{"compound": "low-density non-crystalline SiO2", "system": "one N2 molecule", "method": "transition-state theory on rev-vdW-DF2 on r2SCAN+rVV10 geometries", "remark": "not checked against measurements; the glass is a bond-switching model; uncertain by an order of magnitude or more; a real film may be far more permeable; in some cells one of the path's saddles is unconfirmed, so the barrier may be too low, or the top is approximate, as no saddle converged, or what the saddle joins is unconfirmed, or the barrier is only a lower bound for its path", "log10 P (P in mol m⁻¹ s⁻¹ Pa⁻¹, dilute gas, 25 °C, median of 5 cells)": -14.8, "log10 P (P in mol m⁻¹ s⁻¹ Pa⁻¹, dilute gas, 200 °C, median of 5 cells)": -14.6, "log10 P (P in mol m⁻¹ s⁻¹ Pa⁻¹, dilute gas, 400 °C, median of 5 cells)": -14.3, "log10 P (P in mol m⁻¹ s⁻¹ Pa⁻¹, dilute gas, 900 °C, median of 5 cells)": -13.8}